First-principles data

[r²SCAN+SOC] Au8AgZn5 (I-4), In(Zn) center (site 1 of 2), site fraction 1/10: density of states within about 0.4 eV of the Fermi level = 0.271 states/eV per atom
[r²SCAN+D3(BJ)+SOC] CdClI (P21/m): volume = 31.8 Å³/atom
[rev-vdW-DF2] GaAlPSb (Pm), Se substituting for Sb (site 2 of 2), 1 in 8 (remark: doubtful: it includes the strain energy of another functional's geometry): substitution energy = -0.23 eV
[HSE06] Y3Sc2AlN6 (C2/m), V(N)^{0} center (site 1 of 2), 36-atom supercell, elemental reference states (remark: doubtful: it includes the strain energy of another functional's geometry): formation energy = 3.45 eV
[MACE-MPA-0 (machine-learned potential)] Ba3Sn2BiO9 (P-3m1), neutral Bi-on-Sn antisite, 30-atom cell, from the pure elements: formation energy = 2.05 eV
[r²SCAN] Ba2TaAs3 (Cmcm): volume = 28.7 Å³/atom
[LDA] NpSbSe (P4/nmm), Br(Se) center, site fraction 1/8: density of states within about 0.4 eV of the Fermi level = 2.214 states/eV per atom, spin polarisation near the Fermi level = 89.15 %, net spin moment of the cell = 31.03 μB, largest spin moment on one atom = 3.599 μB
[HSE06] CaYAuAg (F-43m), (110) face, 10.1 Å slab (remark: doubtful: it includes the strain energy of another functional's geometry): surface energy = 0.79 J/m2
[PBEsol] MgCdZnO3 (P-4m2), Zn(Mg)^{0} center, 48-atom simulation cell: computed widest gap near the Fermi level = 0.631 eV, computed gap between filled and empty levels = 0.631 eV
[HSE06] PtPd5 (P-6m2), (11-20) face, 8.2 Å slab: density of states within about 0.2 eV of the Fermi level = 1.293 states/eV per atom
[PBEsol] Rb2AgPS4 (P-1): formation energy = -0.78 eV/atom
[HSEsol] Zn4Al3 (P63/m), (0001) face, 9.2 Å slab: computed band gap = 0.00 eV
[r²SCAN] Mo3Co2NiSi3 (P3m1), (11-20) face, 3.8 Å slab: surface energy = 1.87 J/m2
[PET-MAD-S 1.6 (machine-learned potential)] TiGeSe4 (I41/a): formation energy = -0.54 eV/atom
[r²SCAN] Hf3NbCN2 (I4mm), (100) face, 11.2 Å slab: work function = 3.04 eV
[r²SCAN] Au2PdSn (I-4m2), (100) surface, 4.1 Å film (remark: doubtful): density of states within about 0.2 eV of the Fermi level = 0.339 states/eV per atom
[PBEsol+D3(BJ)] tetradymite-type Bi2Te2Se (R-3m), I substituting for Te, 1 in 14 (remark: doubtful: it includes the strain energy of another functional's geometry): substitution energy = -0.21 eV
[LDA] InGa3PAs3 (P1), (010) surface, 8.1 Å film: electron affinity = 4.18 eV
[rVV10] MnCoO4 (C2/m) (remark: doubtful): density of states within about 0.4 eV of the Fermi level = 0.496 states/eV per atom, spin polarisation near the Fermi level = 72.56 %, largest spin moment on one atom = 2.490 μB
[HSE06] Ga5P4Sb (Cm), V(Ga)^{0} center (site 5 of 5), 30-atom simulation cell (remark: doubtful: the run may have ended in a false, metastable or unconverged electronic or spin state): computed widest gap near the Fermi level = 1.311 eV, computed gap between filled and empty levels = 0.000 eV
[r²SCAN] Cd2Zn2Se3Te (Pm), Te(Cd)^{0} center (site 3 of 4), 32-atom simulation cell (remark: doubtful: the moment doesn't fit the electron count, so bands are partly filled on this k-mesh): computed gap between filled and empty levels = 0.000 eV
[PBEsol] Rb4HfTe4 (I-42m): electron effective mass = 0.86 m_e
[HSE06] In3Al2PSb4 (R3m), (11-20) surface, 6.6 Å film: ionization potential = 5.25 eV
[r²SCAN] Ag3Cu, thin film exposing the (0001) face, ca. 9 Å thick, outermost silver exchanged for gold: density of states within about 0.2 eV of the Fermi level = 0.214 states/eV per atom